{"compound": "La3Pd4", "space_group": "R-3", "system": "(11-20) surface", "method": "r²SCAN+rVV10", "E_surf [J/m^2]": 1.2}
{"compound": "NaIn", "space_group": "Fd-3m", "method": "r²SCAN+rVV10", "magnetic moment [μ_B/atom]": 0.0}
{"compound": "Ti5Te8 (11-1) surface", "space_group": "C2/m", "method": "r2SCAN meta-GGA", "ionization potential [eV]": 4.8}
{"compound": "Sc17SnB36 (10-11) surface", "space_group": "R-3m", "method": "r2SCAN meta-GGA", "E_surf [J/m^2]": 2.5}
{"compound": "HfRh3C", "space_group": "Pm-3m", "method": "r²SCAN+rVV10", "remark": "the magnetic order is undecided", "magnetic moment [μ_B/atom]": 0.1}
{"compound": "Cs8Cu16V7MoSe32", "space_group": "P1", "method": "r²SCAN+rVV10", "mean atomic volume [Å^3/atom]": 26}
{"compound": "Y2O2(SeO3)", "space_group": "P21/c", "method": "r2SCAN meta-GGA", "magnetic moment [μ_B/atom]": 0.0}
{"compound": "Bi6MoO12", "space_group": "R-3", "method": "G0W0@r²SCAN, before the exciton", "theoretical QP gap E_g (G₀W₀, no e–h interaction) [eV]": 2.75}
{"compound": "α-ZrSb2 (100) surface", "method": "r2SCAN meta-GGA", "E_surf [J/m^2]": 0.9}
{"compound": "AgFe(SeO3)2", "space_group": "Pna21", "method": "r²SCAN+U", "modulus of rigidity (G) [GPa]": 24, "Young's modulus E [GPa]": 63}
{"compound": "InSiO3", "space_group": "P-31m", "method": "r2SCAN meta-GGA", "mean atomic volume [Å^3/atom]": 13}
{"compound": "PrAg8Al4", "space_group": "I4/mmm", "method": "r2SCAN meta-GGA", "E_f [eV atom⁻¹]": -0.2}